Simulation summary

[r²SCAN+rVV10] m-phase Hf0.5Zr0.5O2 (P21/c) with a cerium content of 6.25% of all cations, coherent with the (001) plane of the polar phase at +1% biaxial strain, in its own most stable orientation, one SQS supercell (Hf15Zr15Ce2O64): average Born effective charge of Ce = 5.49 e, average Born effective charge of Hf = 5.21 e, average Born effective charge of Zr = 5.27 e, average Born effective charge of O = -2.63 e
[B2GP-PLYP-D3(BJ)//ωB97X-D3(BJ)] AlH2(CO) + H⁺ + 2e⁻ channel in the electron ionization of gas-phase AlH3(CO) (remark: not checked against measurements): thermodynamic threshold energy at 0 K = 16.73 eV
[r²SCAN+rVV10] one Fe atom on free-standing monolayer 1H-WS2 with O in place of one S of the upper face, where it lands from above, in a periodic sheet of 81 atoms: highest occupied level relative to vacuum on the atom side = -4.40 eV, lowest unoccupied level relative to vacuum on the atom side = -4.00 eV
[RPA@PBEsol//r²SCAN+rVV10] acetic acid adsorbed on fluorinated α-Al2O3(0001), with 15.3 bridging F per nm², coverage 0.73 × 10¹⁴ cm⁻², molecular state (remark: not checked against measurements): Ead (negative values indicate attraction to the surface) = -0.20 eV
[RPBE] cubic elemental rhodium [Fm-3m, #225], C_i diffusion, path: the lowest for long-range travel (remark: the same calculation in PBEsol missed its lab check): minimum eigenvalue of ΔPij = Pij(saddle) − ⟨Pij(ground state)⟩, averaged over orientations, P being the elastic dipole tensor (positive for expansion) = -4.9 eV, intermediate principal component of the activation elastic dipole, saddle point minus orientation-averaged ground state (positive if it expands the crystal) = 9.5 eV, maximum eigenvalue of the elastic dipole difference P_saddle − ⟨Pgs⟩, with ⟨ ⟩ the average over orientations (positive = expansive) = 9.5 eV
[LC-ωPBE-D3(BJ)/SMD//B3LYP-D4] aqueous Ge-Si oxidation by CH3CO3H (SiGe cluster model: Ge(SiH3)(OH)2-SiH3), microsolvated by 3 additional H2O, c(etchant) = 1 mol/L, oxidation in multiple steps (remark: this method missed its lab check): product-complex free energy at 25 °C, referenced to the free reactants = -439.5 kJ/mol
[DFT (LDA)] anatase TiO2 with 2 Hf for Ti in 8 formula units, one quasi-random cell, stress-free (remark: the same calculation in r2SCAN+rVV10 missed its lab check; these methods wrongly put other TiO2 phases below rutile): ΔE_tot w.r.t. the rutile-type phase = -38.2 meV per formula unit
[ωB97M-V//ωB97X-D3(BJ)] gas-phase dissociation Mn(MeCp)(CO)2⁺ → Mn(CO)2 + MeCp⁺ (remark: not checked against measurements; a ground state's spin is unsure): 0 K dissociation energy = 5.26 eV
[DFT-r2SCAN] monoclinic gallium sesquioxide, Ta_Ga, charge +2, on the Ga site with 6 O at 1.94 to 2.07 Å, atom: Ga with 6 O at 1.90 to 2.18 Å, 3.1 Å from the defect: Ga Bader charge q (ground state) = 2.00 e, Δq_Bader(Ga) relative to the pristine bulk = 0.00 e
[ωB97M-V//ωB97X-D3(BJ)] gas-phase dissociation Al(vinyl)2 → Al(vinyl) + C2H3 (remark: not checked against measurements): bond dissociation energy at 0 K = 2.10 eV
[PBEsol on HSE06 geometries] HfO2/SiO2/strained-Si0.75Ge0.25(001) stack (Si in-plane lattice parameter), model's 6 O atoms bonded to one Hf and one Si in the amorphous SiO2 on the channel's lower face in a stack (remark: atoms' shifts narrowly missed their lab check; one small model of the interface; the alloy is an ordered stand-in; includes this model's interface dipole): mean ΔEB(O 1s) (initial state, relative to mean EB inside amorphous SiO2 on the channel top surface) = -0.70 eV, lowest O 1s binding energy shift in the initial-state approximation with respect to the average line position within the amorphous SiO2 on top of the channel = -0.81 eV, maximum initial-state O 1s core-level shift relative to the mean line inside the amorphous SiO2 on the upper face of the channel = -0.53 eV
[HISS] a-Ga-Zn-O (Ga:Zn = 1:5) containing an O_i defect, site that at defect charge 0 hosts a peroxo group, with two O–Zn bonds of 1.94 and 2.00 Å from one O and two of 1.96 and 1.97 Å from the other (remark: a learned potential made the glass; not checked against measurements, and a related check on crystals missed; one site in one model): transition level ε(0/−2) measured down from the CBM = 1.55 eV, transition level ε(0/−2) measured from the VBM = 1.95 eV